DFT results

## rhodium silicide (space group P2_13, #198), B20 structure, tension along [110], transverse stresses relaxed
RPBE results
true axial stress σt under 8.4% tensile strain: 13.3 GPa

## titanium trialuminide (space group I4/mmm, #139), D0₂₂, uniaxial tension along [001], other stresses relaxed
r²SCAN results
true axial stress σt under 1% tensile strain: 2.19 GPa
true axial stress σt under 2.5% tensile strain: 5.35 GPa
true axial stress σt under 5% tensile strain: 10.2 GPa
true axial stress σt under 7.5% tensile strain: 14.4 GPa
true axial stress σt under 10% tensile strain: 17.9 GPa
true axial stress σt under 12.5% tensile strain: 20.8 GPa

## ZrO2 (space group P21/c), baddeleyite structure, axes a < b < c, β = 99°, in tension along [001], other stresses relaxed
r²SCAN results
true axial stress σt under 1% tensile strain: 1.90 GPa
true axial stress σt under 2.5% tensile strain: 5.43 GPa
true axial stress σt under 3.8% tensile strain: 8.49 GPa
true axial stress σt under 5% tensile strain: 11.4 GPa
true axial stress σt under 6.2% tensile strain: 13.8 GPa
true axial stress σt under 7.5% tensile strain: 15.5 GPa

## germanium monotelluride (space group R3m, #160), polar rhombohedral structure, in uniaxial strain normal to (10-10), lateral lattice held
r²SCAN results
true axial stress σt under 1.2% tensile strain: 0.97 GPa
true axial stress σt under 2.1% tensile strain: 1.54 GPa
true axial stress σt under 2.6% tensile strain: 1.77 GPa
true axial stress σt under 3% tensile strain: 1.98 GPa
true axial stress σt under 3.4% tensile strain: 1.94 GPa
true axial stress σt under 3.8% tensile strain: 1.81 GPa

## PtSi (space group Pnma), MnP-type structure, axes b < a < c, in tension along [010], other stresses relaxed
RPBE results
remark: in r2SCAN the structure is unstable, or nearly so, even before it's strained
true axial stress σt under 15% tensile strain: 16.1 GPa
true axial stress σt under 16.2% tensile strain: 15.8 GPa
true axial stress σt under 17.5% tensile strain: 14.2 GPa

## AlN (space group P63mc), ordered alloy with B on 1 of 4 Al sites, wurtzite structure, neutral Al3BN4 cell of symmetry Cm, B fills whole (0001) planes, in tension along [0001], other stresses relaxed
GGA-PBEsol results
remark: the cell distorts with no load, and only one orientation of that was followed; B has broken a bond, so the cell is no longer wurtzite
true axial stress σt under 1% tensile strain: 3.89 GPa
true axial stress σt under 2.5% tensile strain: 9.96 GPa
true axial stress σt under 5% tensile strain: 20.3 GPa
true axial stress σt under 7.5% tensile strain: 30.0 GPa
true axial stress σt under 10% tensile strain: 38.5 GPa
true axial stress σt under 12.5% tensile strain: 45.6 GPa

## indium(III) phosphide (space group F-43m, #216), ordered Mn-for-In substitution (1 per 8 In sites), In7MnP8 (F-43m), uncharged cell, stretched in the [111] direction with all other strains free to relax
r²SCAN results
true axial stress σt under 1% tensile strain: 0.97 GPa
true axial stress σt under 2.5% tensile strain: 2.39 GPa
true axial stress σt under 5% tensile strain: 4.71 GPa
true axial stress σt under 7.5% tensile strain: 6.99 GPa
true axial stress σt under 10% tensile strain: 9.18 GPa
true axial stress σt under 12.5% tensile strain: 11.1 GPa

## cobalt aluminide (space group Pm-3m, #221), relaxed [111] tensile loading at a fixed hydrostatic pressure of 8 GPa, with the pressurized crystal as the stress and strain reference
r²SCAN results
remark: run without spin, though a magnetic state lies lower at the highest stress
true axial stress σt under 1% tensile strain: 4.20 GPa
true axial stress σt under 2.5% tensile strain: 9.79 GPa
true axial stress σt under 5% tensile strain: 17.7 GPa
true axial stress σt under 7.5% tensile strain: 23.9 GPa
true axial stress σt under 10% tensile strain: 28.6 GPa
true axial stress σt under 12.5% tensile strain: 32.2 GPa

## titanium aluminide (space group P4/mmm, #123), L1₀, uniaxial tension along [101], other stresses relaxed
RPBE results
true axial stress σt under 1% tensile strain: 1.77 GPa
true axial stress σt under 2.5% tensile strain: 4.02 GPa
true axial stress σt under 5% tensile strain: 6.94 GPa
true axial stress σt under 7.5% tensile strain: 9.27 GPa
true axial stress σt under 10% tensile strain: 10.9 GPa
true axial stress σt under 12.5% tensile strain: 12.0 GPa

## TiN (space group Fm-3m), ordered alloy with Si on 1 of 8 N sites, neutral Ti8N7Si cell of symmetry Fm-3m, in tension along [100], other stresses relaxed
GGA-PBEsol results
true axial stress σt under 1% tensile strain: 4.77 GPa
true axial stress σt under 2.5% tensile strain: 11.0 GPa
true axial stress σt under 5% tensile strain: 19.1 GPa
true axial stress σt under 7.5% tensile strain: 24.9 GPa
true axial stress σt under 10% tensile strain: 28.7 GPa
true axial stress σt under 12.5% tensile strain: 30.5 GPa

## tungsten carbide (space group P-6m2, #187), WC-type, uniaxial strain perpendicular to (0001), lateral lattice parameters fixed
r²SCAN results
remark: past the first instability in r2SCAN
true axial stress σt under 15% tensile strain: 93.6 GPa
true axial stress σt under 18% tensile strain: 102.2 GPa
true axial stress σt under 21% tensile strain: 108.0 GPa
true axial stress σt under 24% tensile strain: 111.2 GPa
true axial stress σt under 27% tensile strain: 112.0 GPa
true axial stress σt under 30% tensile strain: 111.3 GPa

## tungsten (space group Im-3m, #229), ordered Sn-for-W substitution (1 per 16 W sites), uncharged W15Sn ordered cell, symmetry Pm-3m, pulled along [100] under uniaxial stress
GGA-PBEsol results
true axial stress σt under 15% tensile strain: 22.5 GPa
true axial stress σt under 17.5% tensile strain: 21.6 GPa